Computed values

crystal	space group	functional	critical temperature for superconductivity with Coulomb parameter μ* = 0.10 [K]	critical temperature for superconductivity with Coulomb parameter μ* = 0.16 [K]
Zr7P4	C2/m	GGA-PBEsol	0.59	0.00
BaPdPtSb$_2$	#139	PBEsol with spin–orbit coupling	1.1	0.33
Ti$_4$Ru$_5$Zn	#123	r2SCAN meta-GGA	0.00	0.00
Ti$_8$ON$_7$	#225	r2SCAN meta-GGA	12	5.6
niobium arsenide (NbAs)	#187	r2SCAN meta-GGA	0.00	0.00
Ti$_2$NbC	#12	r2SCAN meta-GGA	5.2	2.6
La$_5$InAl$_5$	#187	r2SCAN meta-GGA	1.3	0.38
Mg3PtAu2	P4/mmm	PBEsol with spin–orbit coupling	0.16	0.00
TaNb2Sn	P42/mmc	PBEsol with spin–orbit coupling	16	12
CsCl-type ruthenium aluminide	-	r2SCAN meta-GGA	0.65	0.00
Hf4CN3	Pm-3m	r2SCAN meta-GGA	7.8	3.7
TiTaB2	Amm2	PBEsol with spin–orbit coupling	0.00	0.00
Ti$_3$ZnO	#63	r2SCAN meta-GGA	1.3	0.20
B19 MoPt	-	PBEsol with spin–orbit coupling	2.4	0.67
filled skutterudite SrPt$_4$Ge$_{12}$	-	r2SCAN meta-GGA	9.7	6.5
YSc$_4$O	#63	r2SCAN meta-GGA	1.2	0.27
BiIn$_3$Te$_2$	#139	r2SCAN meta-GGA	2.1	0.91
BaMgAgGe$_2$	#119	r2SCAN meta-GGA	0.00	0.00
rhombohedral trinickel diselenide	-	r2SCAN meta-GGA	0.00	0.00
trigonal BaSi2	P-3m1	r2SCAN meta-GGA	0.38	0.00
BaPtSi	#198	PBEsol with spin–orbit coupling	0.00	0.00
CoNi$_3$Si$_8$	#221	r2SCAN meta-GGA	0.00	0.00
Pd5Au2In	I4/mmm	PBEsol with spin–orbit coupling	0.00	0.00
Cu$_2$Cd Laves phase	#194	r2SCAN meta-GGA	0.00	0.00
Sr$_2$Pb$_3$	#127	PBEsol with spin–orbit coupling	1.6	0.75
CaMgAu$_5$	#119	PBEsol with spin–orbit coupling	0.00	0.00
Y$_5$Ru$_2$	#15	r2SCAN meta-GGA	1.4	0.40
Zr$_3$Cu$_2$Zn	#227	r2SCAN meta-GGA	8.5	5.8
NiPdGe	#129	r2SCAN meta-GGA	0.00	0.00
Ta$_2$GaC MAX phase	#194	PBEsol with spin–orbit coupling	0.98	0.18
Zr$_5$SiSb$_3$	#193	PBEsol with spin–orbit coupling	0.00	0.00
BaPt$_3$Cu$_2$	#191	r2SCAN meta-GGA	0.00	0.00